Calculated properties

the MoSi₂(101̄1) surface reaction MoCl₅* → MoCl₄* + Cl* (hexagonal crystal structure, Si-terminated slab) was studied in r²SCAN+rVV10//rev-vdW-DF2 (remark: the same calculation in rev-vdW-DF2 missed its lab check; the surface itself rearranges; it probably has a faster way to split), where its activation energy from the adsorbed reactant equals 0.33 eV and its apparent activation barrier, referenced to the gas-phase reactant equals -3.15 eV. the aqueous oxidation of the Si-H bond of Si(AsH2)(SiH3)(OH)-H (a cluster model of silicon with arsenic) by H2O2 (3 additional explicit water molecules, 1 M etchant, stepwise oxidation) was studied in ωB97M-V/SMD//B3LYP-D4 (remark: this method missed its lab check), where its E_elec(RC) rel. to isolated reactants equals -35.2 kJ/mol, its ΔE_elec of TS1 (Si–O formation, H transfer) vs. separated reactants equals 17.0 kJ/mol, its electronic energy of the adduct intermediate relative to the separated reactants equals 15.6 kJ/mol, its electronic energy of the second transition state relative to the separated reactants (H-O forms, Si-H breaks, O-O breaks and H transfer) equals 65.9 kJ/mol and its relative electronic energy of the product complex (separated reactants set to zero) equals -485.1 kJ/mol. the gas-phase dissociation SnMe3(SMe)⁻ → SnMe2(SMe) + CH3⁻ was studied in ωB97M-V//ωB97X-D3(BJ) (remark: not checked against measurements; the ion is at best metastable), where its ΔE_diss(0 K) equals 2.72 eV. Within rev-vdW-DF2//r²SCAN+rVV10, the reaction O(surface) + Cl2(g) → 2 Cl(surface) + 1/2 O2(g) on initially bare MgO(100), after replacing 0.7 O per nm² by 2 Cl each (1.41 nm^2 surface supercell) (remark: not checked against measurements) is found to have a mean energy change of the reaction on going from zero to this coverage of 0.03 eV. Within DFT (r2SCAN), a Zn atom (bonded to 4 O; 2.45 Å from the defect) at interstitial H (charge +1; as a hydroxyl; nearest metals Ga at 2.4 Å, Zn at 2.5 Å, Ga at 2.7 Å, Ga at 2.8 Å and Zn at 2.8 Å) in amorphous Ga-Zn oxide (Ga:Zn = 2:1) (remark: not checked against measurements; a learned potential made the glass; without the cell's charged background, about 0.2 eV higher per unit of positive charge; with the core hole its sign may differ) is found to have an initial-state ΔBE(Zn 1s) vs. the Zn mean in the defect-free film of 0.24 eV and an initial-state Zn 1s core-level shift (CLS) from the same atom's binding energy in the pristine structure of 0.53 eV. Within RPBE ΔSCF on r²SCAN+rVV10 geometries, an O atom (bonded to C) of intact adsorbed CO on bare TiN(100) surface (at a coverage of 0.86/nm²) (remark: its lab check passed, but had no case like this) is found to have an O 1s binding energy (referenced to the Fermi level, calibrated to one measured line) of 532.98 eV. Within HSE06+rVV10 on r²SCAN+rVV10 geometries, one V atom on a substrate-free 1T-PtSe₂ single layer with an isolated Se vacancy in the upper atomic plane of Se (as adsorbed, incident from above, supercell with 47 atoms in the sheet) is found to have a highest occupied level relative to vacuum on the atom side of -5.84 eV and a LUMO energy relative to the vacuum level on the atom's side of -4.06 eV. the surface step TiBr₄* + SiCl₃* → TiBr₃* + SiBrCl₃* on the silicon-terminated (111) face of C54 TiSi₂ was studied in rev-vdW-DF2 (remark: this method missed its lab check; close to its periodic image, so may depend on the cell's size; further bonds break past the saddle), where its E_a relative to separately adsorbed reactants equals 1.59 eV. Within CCSD(T)//ωB97X-D3(BJ), gaseous AuCl (name: gold monochloride) (remark: not checked against measurements; includes a large, rough spin-orbit shift) is found to have a first vertical ionization energy of 10.39 eV and a first adiabatic ionization energy of 10.39 eV. Within r²SCAN on HSE06 geometries, a vacancy of Si next to interstitial H in 4H-SiC in P63mc (4H polytype, charge -2, spin 1/2, on the quasi-cubic site of Si, about C1 symmetry, nucleus: C with 3 Si at 1.78 to 1.79 Å, 3.39 Å from the atom with the most spin) (remark: in a test radical the isotropic part was over 25% off the all-electron value) is found to have a carbon-13 contact hyperfine coupling of 19.9 MHz and a dipolar part of the ¹³C hyperfine interaction, (A∥ − A_iso)/2 of 7.00 MHz. Within r²SCAN+rVV10, an N atom (in C2H6N; bonded to 2 C, and to 2 Ga of the surface) of the adsorbed product of the step SiMe3(NMe2) → SiMe3* + NMe2* on clean β-Ga₂O₃(010) slab (at a coverage of 0.73/nm²) (remark: the surface is metastable, as it has a lower form; the product may have lower forms) is found to have an interatomic distance between bonded N and C atoms of 1.49 Å, a shortest N(adsorbate)–Ga(surface) bond length of 2.01 Å, a maximum N–Ga bond distance to the substrate of 2.03 Å and a z − z(top heavy atom of the adsorbate-free surface) of 1.3 Å. Within CCSD(T)//PBE0-D3(BJ), the gas-phase reaction Hf(MeCp)2Me(OMe) + H2O → Hf(MeCp)2(OH)(OMe) + CH4 (remark: not checked against measurements; the barrier from the reactants' complex may be much higher) is found to have a ΔH‡ (298 K), one step, relative to separated reactants of 54.2 kJ/mol. Within rev-vdW-DF2, MoCl₅ on bare beta-Mo₂N(001) (molecular adsorption, coverage 0.69 nm⁻²) (remark: the same calculation in r2SCAN+rVV10 missed its lab check; the surface is metastable, as it has a lower form) is found to have an adsorption energy (negative if bound) of -6.48 eV. Within rev-vdW-DF2, Ru(101̄1) with adsorbed CO is found to have a shortest C–Ru bond length between adsorbate and surface of 2.20 Å and a d(C–O) in the adsorbate of 1.21 Å. Co solute in tetragonal Ta in P4₂/mnm was studied in RPBE on r²SCAN geometries (remark: the same calculation in r2SCAN missed its lab check), where its activation energy for interstitial diffusion at equilibrium, referenced to the most stable site equals 2.62 eV. gaseous BMeBr (name: bromo(methyl)boron) was studied in CCSD(T)//ωB97X-D3(BJ) (remark: not checked against measurements), where its first vertical ionization energy equals 7.91 eV, its vertical electron affinity equals 0.41 eV, its adiabatic electron affinity (AEA) equals 0.89 eV and its vertical detachment energy of the anion equals 1.54 eV. Cl on O's site in amorphous In-Ga-Zn oxide (In:Ga:Zn = 1:3:2) (at an O site originally bonded to Ga at 1.89 Å, Zn at 1.99 Å, Zn at 1.99 Å, Zn at 2.00 Å, Fermi level at the conduction band minimum, against ½Cl2 and ½O2) was studied in hybrid DFT (HSE06) (remark: a learned potential made the glass; not checked against measurements; one site in one model; includes a lasting rearrangement of the glass), where its defect formation energy, q = +1 equals 2.08 eV. CH₃CHCH₃(ads) → CH₃CCH₃(ads) + H(ads) on Al-terminated Al₃Ti(110) was studied in RPBE//rev-vdW-DF2 (remark: not checked against measurements), where its ΔE_rxn (species adsorbed separately) equals 0.68 eV. Within rev-vdW-DF2, Si3H8 adsorbed on Sc/Si-terminated ScSi(010) (axes c < a < b) (remark: some starts fell apart, so it may be short-lived) is found to have an adsorption-induced change in zero-point energy of -0.06 eV, a net Bader charge of the adsorbate of -1.78 e, an adsorbate-induced work function change, one adsorbate per 1.16 nm² of 0.96 eV and a highest unscaled harmonic adsorbate frequency ω_max of 2096 cm^-1. An In atom (with a share of the trapped electrons; neighbours O at 2.14, 2.16, 2.20 and 2.42 Å; nearest metal In at 2.80 Å; 2.84 Å from the defect) at interstitial H (charge -1; as a hydroxyl; nearest metals In at 2.5 Å, In at 2.8 Å, In at 2.8 Å, In at 3.1 Å and In at 3.4 Å) in amorphous indium-zinc oxide (2:1 In:Zn) was studied in DFT (r2SCAN) (remark: a learned potential made the glass; metals trap two of the electrons, and in HSE06 such forms are almost never as stable as charge +1; includes a lasting rearrangement of the glass), where its increase in s-electron count within the atomic sphere relative to the same atom without the defect equals 0.11. An O atom (in C3H7Cl2HfO; bonded to C and Hf) of the adsorbed product of the step O-HfCl3* + iPrOH → O-HfCl2(OiPr)* + HCl (earlier: HfCl4 binds at O-H and loses Cl as HCl) on OH-terminated α-cristobalite SiO₂(101) bearing 4.9 single Si–OH groups per square nanometer (at a coverage of 0.61/nm²) was studied in PBEsol ΔSCF on r²SCAN+rVV10 geometries (remark: its lab check passed, but had no case like this; the product may have lower forms), where its O 1s binding energy (referenced to the vacuum level of the adsorbate-free surface, calibrated to one measured line) equals 537.11 eV and its O 1s BE shift from the substrate signal equals -0.83 eV. Within LAK on r²SCAN geometries, a Zn atom (bonded to 4 O; 3.50 Å from the defect) at an O vacancy holding one H (charge +1; as H on metal; the missing O was bonded to 1 In, 1 Ga and 2 Zn; nearest metals Zn at 1.9 Å, In at 2.0 Å, Ga at 2.9 Å, Zn at 3.5 Å and Zn at 3.6 Å) in a-In–Ga–Zn–O with cation ratio In:Ga:Zn = 5:1:6 (remark: such values missed their lab check; a learned potential made the glass; includes a lasting rearrangement of the glass) is found to have a ⁶⁷Zn quadrupole coupling constant (C_Q) of 26.3 MHz. Within harmonic transition-state theory on r²SCAN+rVV10//rev-vdW-DF2, the surface reaction Al(CH₃)* + H* = Al* + CH₄* on the Al/Ir-terminated (110) facet of IrAl (remark: the same calculation in rev-vdW-DF2 missed its lab check on barriers) is found to have a log10 k_fwd (s⁻¹ per site, unit coverages) at 200 °C of -9.6, a log10 k_fwd (s⁻¹ per site, unit coverages) at 300 °C of -5.8, a log10 k_fwd (s⁻¹ per site, unit coverages) at 400 °C of -3.2 and a log10(k_rev/s⁻¹) at 300 °C, per site at unit coverages of 3.7. Within r²SCAN ΔSCF, an In atom (neighbours O at 2.08, 2.10, 2.13, 2.14 and 2.42 Å; nearest metal In at 3.16 Å; 3.72 Å from the defect) at interstitial H (charge +1; as a hydroxyl; nearest metals In at 2.6 Å, In at 2.6 Å, In at 3.0 Å, In at 3.1 Å and In at 3.2 Å) in a-In–Ga–Zn–O with cation ratio In:Ga:Zn = 10:1:1 (remark: not checked against measurements; a learned potential made the glass; includes a lasting rearrangement of the glass; without the cell's charged background, about 0.2 eV higher per unit of positive charge) is found to have an In 3d core-level binding energy shift relative to the In average in the defect-free film of 0.57 eV. Within r²SCAN+rVV10, a surface Ru atom (bonded to 6 Al and 4 Ru, and to C of the adsorbate; 0.1 Å above the adsorbate-free surface's top heavy atom; one of 2 alike) beside reacted Mo(CO)6 (split into C5MoO5 (on Al and Ru) and CO (on Al and Ru)) on bare RuAl(110) surface (at a coverage of 1.00/nm²) (remark: other products may be lower) is found to have a d_min(Ru–Al) of 2.55 Å, a largest bond length d(Ru–Al) of 2.66 Å, a shortest Ru–Ru bond length of 2.91 Å, a maximum bond distance r_max(Ru–Ru) of 3.07 Å and a distance from surface Ru to the bonded C atom of the adsorbate of 2.13 Å. Within ωB97M-V//ωB97X-D3(BJ), the reaction ZrOF₂(g) → ZrOF(g) + F(g) (remark: not checked against measurements) is found to have a D_0 of 6.57 eV. The reaction SiMe2(nOct)(NMe2) → SiC11H26N* + CH3* (SiMe2(nOct)(NMe2) = (dimethylamino)dimethyl(octyl)silane) on clean W(110) surface (simulation cell cross-section 1.48 nm²) was studied in RPBE//r²SCAN+rVV10 (remark: r2SCAN+rVV10 missed its lab check on barriers; crowded by its periodic images), where its ΔE‡ (from the adsorbed state) equals 1.02 eV and its energy of the transition state with respect to the separated reactants equals 1.95 eV. RbGa7 in R-3m (r2SCAN structure) was studied in LAK + Boltzmann transport with a constant mean free path (remark: the same calculation in r2SCAN missed its lab check; so anisotropic that a polycrystal's value can lie far from the mean), where its 295 K Hall concentration (unsigned, from the mean Hall coefficient) equals 0.108 ×10²² cm⁻³ and its Hall mobility at 295 K divided by the mean free path in nm equals 10.5 cm² V⁻¹ s⁻¹. A Cl atom (in ClMoO2; bonded to Mo; accepting an H bond from N) of the adsorbed product of the step N-H* + MoO2Cl2 → N-MoO2Cl* + HCl on aminated m-HfO₂(001) surface with bridging NH₂ and bridging OH coverages of 3.8 and 3.8 nm⁻², respectively (at a coverage of 0.95/nm²) was studied in r²SCAN ΔSCF on r²SCAN+rVV10 geometries (remark: not checked against measurements; the surface is metastable, as it has a lower form; the product may have lower forms), where its Cl 2p3/2 XPS chemical shift referenced to the Cl atom bonded to Mo in the free MoO₂Cl₂ molecule equals -3.60 eV, its ΔBE_initial(Cl 2p3/2) vs. Cl bonded to Mo in MoO₂Cl₂(g) equals -2.25 eV and its Cl 2p3/2 final-state shift (screening part only) vs. Mo-bonded Cl in MoO₂Cl₂(g) equals -1.35 eV. Within HSE06 on r²SCAN geometries, an O atom (neighbours Ga at 1.86 Å (which has 5 O), Ga at 1.88 Å (4 O), In at 2.31 Å (4 O), In at 2.42 Å (6 O); 3.77 Å from the defect) at an O vacancy (charge 0; the missing O was bonded to 3 In and 1 Zn; nearest metals In at 1.7 Å, Zn at 1.7 Å, In at 2.3 Å, In at 2.6 Å and Ga at 3.6 Å) in am-InGaZnO₄ (remark: such values missed their lab check; a learned potential made the glass) is found to have a C_Q (e²qQ/h) of ¹⁷O of -1.60 MHz and an asymmetry parameter η of the electric field gradient tensor of 0.74. the gas-phase reaction Si(OMe)3(OEt) → Si(OMe)3 + OEt was studied in a collision-limit estimate on CCSD(T)//PBE0-D3(BJ) (remark: not checked against measurements), where its log10 of the upper-bound first-order rate constant (s⁻¹) in the high-pressure limit at 200 °C equals -37.9, its log10 of the upper-bound first-order rate constant (s⁻¹) in the high-pressure limit at 300 °C equals -27.8 and its log10 of the upper-bound first-order rate constant (s⁻¹) in the high-pressure limit at 400 °C equals -20.6. Within r²SCAN on r²SCAN+rVV10 geometries, intact adsorbed BuSH on bare Ir(111) (coverage 0.98 per nm²) is found to have an adsorbate-modified work function of 4.32 eV.